Calculated properties

According to PBEsol, Ti2FeCo2 (Immm) (+1% strain applied along the [001] axis) has a lattice constant a of 3.851 Å, a length of lattice vector b of 4.684 Å, a c lattice constant of 7.093 Å, a crystal density of 6.995 g cm⁻³, an average nearest-neighbor distance of 2.322 Å and a d_min(Fe–first shell) of 2.287 Å. According to WC, AuCuSb2O2Se2 (P-4m2) has a density of states within about 0.2 eV of the Fermi energy of 0.071 states/eV per atom. At the rev-vdW-DF2 level, Bi4Sc4Se8TeS3 (Pm) shows a crystal density of 5.890 g cm⁻³, an average nearest-neighbor distance of 2.742 Å, a lattice constant a of 6.882 Å, a length of lattice vector b of 3.989 Å, a c lattice constant of 19.37 Å and a β angle of the conventional unit cell of 97.13 deg. At the r2SCAN level, Fe3IrN (Pm-3m) shows a density of states within about 0.2 eV of the Fermi energy of 0.702 states/eV per atom, a spin polarization P close to the Fermi level of -71.52 % and a maximum spin magnetic moment on a single atom of 2.862 Bohr magnetons. At the LDA level, YFeB (P4/nmm) (pressurized to 4 GPa) (remark: doubtful) shows a cell volume per atom of 14.1 Å³ per atom. According to PET-MAD-S 1.6 (machine-learned potential), Cs3RhF6 (C2/m) has a ΔEf of -2.62 eV atom⁻¹. At the PBEsol level, CaCuZn2Se4 (I-42m) (+2.4% strain applied along the [110] axis) (remark: doubtful: the average over energy may be far from the value at the Fermi level itself, and can even change the other way) shows a density of states within about 0.2 eV of the Fermi energy of 0.934 states/eV per atom. At the MACE-MPA-0 (machine-learned potential) level, PtCo2 (Fd-3m) shows a polycrystalline longitudinal sound velocity of 4.829 km/s, a speed of sound (shear waves, polycrystal) of 2.300 km/s and a Debye temperature from elastic wave velocities of 331.9 K. At the PBEsol level, MnIn12 (Im-3) shows a cell volume per atom of 24.0 Å³ per atom. According to HSE06+D3, C7H9NO2Se (P1) (+2.4% uniaxial strain along [001]) has a calculated bandgap energy of 5.22 eV. According to HSE06, NiAg5 (Cmmm) has a density of states within about 0.2 eV of the Fermi energy of 0.266 states/eV per atom. At the N12-SX level, CdGa4Sb4Se (R3m) (+1.6% (0001) biaxial strain) shows a calculated smallest valence-to-conduction band gap at the same k-point of 0.651 eV.